Simulation summary

Calculations on rhombohedral Ca2NiTiO6 in R-3 (at T = 300 K) with r²SCAN+U yield a lattice thermal conductivity within one 100 nm grain (a) of 3.0 W/(m K), a lattice thermal conductivity within one 100 nm grain (b) of 3.0 W/(m K) and a lattice thermal conductivity within one 100 nm grain (c) of 2.7 W/(m K).
With r²SCAN+rVV10, we obtain for rhombohedral potassium tetraselenoantimonate (K3SbSe4) in R3c (at T = 300 K) a lattice thermal conductivity within one 100 nm grain (a) of 0.34 W/(m K), a lattice thermal conductivity within one 100 nm grain (b) of 0.34 W/(m K) and a lattice thermal conductivity within one 100 nm grain (c) of 0.32 W/(m K).
With r²SCAN+U, we obtain for triclinic ZnVSiO5 in P-1 (at T = 300 K) a lattice thermal conductivity within one 100 nm grain (a) of 3.6 W/(m K), a lattice thermal conductivity within one 100 nm grain (b) of 3.3 W/(m K) and a lattice thermal conductivity within one 100 nm grain (c) of 3.3 W/(m K).
Calculations on Y6CrSi2S14 in P1 (at 300 K) with DFT-r2SCAN yield a lattice thermal conductivity within one 100 nm grain (a) of 1.3 W/(m K), a lattice thermal conductivity within one 100 nm grain (b) of 1.2 W/(m K) and a lattice thermal conductivity within one 100 nm grain (c) of 1.2 W/(m K).
With DFT-r2SCAN, we obtain for M-fergusonite erbium niobate (at T = 300 K) a lattice thermal conductivity within one 100 nm grain (a) of 4.0 W/(m K), a lattice thermal conductivity within one 100 nm grain (b) of 3.1 W/(m K) and a lattice thermal conductivity within one 100 nm grain (c) of 4.1 W/(m K).
With r²SCAN+rVV10, we obtain for TaSb3S8 in R-3m (at 300 K) (remark: metallic, and in good metals electrons carry most of the heat; the lattice part leaves out scattering by electrons, so may be too high) a lattice thermal conductivity within one 100 nm grain (a) of 3.3 W/(m K), a lattice thermal conductivity within one 100 nm grain (b) of 3.3 W/(m K) and a lattice thermal conductivity within one 100 nm grain (c) of 0.58 W/(m K).
With DFT-r2SCAN, we obtain for Er2O2(CN2) in P-3m1 (at 300 K) a lattice thermal conductivity within one 100 nm grain (a) of 7.5 W/(m K), a lattice thermal conductivity within one 100 nm grain (b) of 7.5 W/(m K) and a lattice thermal conductivity within one 100 nm grain (c) of 3.8 W/(m K).
With r²SCAN+U, we obtain for tetragonal BaCo4Sb2O12 in I4/m (at T = 600 K) a lattice thermal conductivity within one 100 nm grain (a) of 3.1 W/(m K), a lattice thermal conductivity within one 100 nm grain (b) of 3.1 W/(m K) and a lattice thermal conductivity within one 100 nm grain (c) of 6.6 W/(m K).
With r²SCAN+rVV10, we obtain for tetragonal In2GaAs3 in I-4m2 (at T = 300 K) a lattice thermal conductivity within one 100 nm grain (a) of 7.2 W/(m K), a lattice thermal conductivity within one 100 nm grain (b) of 7.2 W/(m K) and a lattice thermal conductivity within one 100 nm grain (c) of 4.3 W/(m K).
Calculations on BiScS3 in P21/m (at 600 K) with r²SCAN+rVV10 yield a lattice thermal conductivity within one 100 nm grain (a) of 0.95 W/(m K), a lattice thermal conductivity within one 100 nm grain (b) of 2.0 W/(m K) and a lattice thermal conductivity within one 100 nm grain (c) of 0.72 W/(m K).
With r²SCAN+rVV10, we obtain for Ba2SrBi2 in P-3m1 (at 300 K) a lattice thermal conductivity within one 100 nm grain (a) of 0.63 W/(m K), a lattice thermal conductivity within one 100 nm grain (b) of 0.63 W/(m K) and a lattice thermal conductivity within one 100 nm grain (c) of 0.75 W/(m K).
Calculations on BaTi4(PO4)6 in R-3 (at 300 K) with DFT-r2SCAN yield a lattice thermal conductivity within one 100 nm grain (a) of 1.6 W/(m K), a lattice thermal conductivity within one 100 nm grain (b) of 1.6 W/(m K) and a lattice thermal conductivity within one 100 nm grain (c) of 1.9 W/(m K).
Calculations on rhombohedral lithium tungstate (Li2WO4) in R-3 (at T = 300 K) with DFT-r2SCAN yield a lattice thermal conductivity within one 100 nm grain (a) of 2.0 W/(m K), a lattice thermal conductivity within one 100 nm grain (b) of 2.0 W/(m K) and a lattice thermal conductivity within one 100 nm grain (c) of 2.8 W/(m K).
With DFT-r2SCAN, we obtain for Cu2ZnSnS4 in Pmn21 (at 300 K) a lattice thermal conductivity within one 100 nm grain (a) of 4.0 W/(m K), a lattice thermal conductivity within one 100 nm grain (b) of 3.1 W/(m K) and a lattice thermal conductivity within one 100 nm grain (c) of 3.8 W/(m K).
Calculations on BeSiAsP in Cc (at 300 K) with DFT-r2SCAN yield a lattice thermal conductivity within one 100 nm grain (a) of 19 W/(m K), a lattice thermal conductivity within one 100 nm grain (b) of 18 W/(m K) and a lattice thermal conductivity within one 100 nm grain (c) of 20 W/(m K).
With r²SCAN+rVV10, we obtain for tetragonal CdSb2 in I4_122 (at T = 300 K) a lattice thermal conductivity within one 100 nm grain (a) of 0.81 W/(m K), a lattice thermal conductivity within one 100 nm grain (b) of 0.81 W/(m K) and a lattice thermal conductivity within one 100 nm grain (c) of 1.8 W/(m K).